We ran HSE06 on C on Si's site next to F on O's site in α-quartz SiO2 (P3221) (remark: the host may rearrange around F_O(0)) and found that its binding energy of the complex for C(Si)[0] + F(O)[0] -> (C(Si)-F(O))[0] (isolated defects minus complex) is 2.47 eV.

When interstitial Si in orthorhombic Sr2Si (Pnma) is calculated with r²SCAN with HSE06 band edges, the trap level E_t − E_v (2+/+) is 0.30 eV and the trap depth E_c − E_t (2+/+) is 0.51 eV.

We ran r2SCAN on Sc3Mg4Al (011) (Immm) (outermost layer Mg, subsurface Sc and Mg) and found that its electron work function is 3.5 eV.

We ran r²SCAN+rVV10 with HSE06 band edges on O on I's site in Tc3Se4I (P21/c) (in the growth that favours it most) and found that its midgap formation energy is 1.95 eV.

When Na4CdP2 (0001) (R-3m) (outermost layer Na, subsurface P, from the bulk band edges) is calculated with HSE06, the IP is 3.6 eV.

When nitrogen-site carbon in anti-bixbyite magnesium nitride (on the 8a site, fractional coordinates 0, 0, 0) is calculated with r²SCAN with HSE06 band edges, the zero-phonon transition energy for hole capture by the q = -1 defect is 1.78 eV, the reorganisation energy λ for hole capture by a centre of charge -1 is 0.64 eV, the mean phonon energy of the q → q + 1 hole-capture transition with q = -1 is 52 meV, the lower limit of the Huang-Rhys parameter for hole capture at q = -1 is 12.2, the classical barrier for nonradiative hole capture in charge state -1 is 0.51 eV and the emission peak energy for radiative hole capture in charge state -1 is 1.14 eV.

When Sr2ZrTiO6 (100) (I4/m) (outermost layer O, subsurface O and Sr2ZrTiO2, from the bulk band edges) is calculated with HSE06, the IP is 7.0 eV.

When Ca3As4 (130) (Fdd2) (outermost layer Ca (out of 3 Ca), subsurface half a layer of As and 2 As) is calculated with r²SCAN+rVV10, the electron work function is 3.5 eV.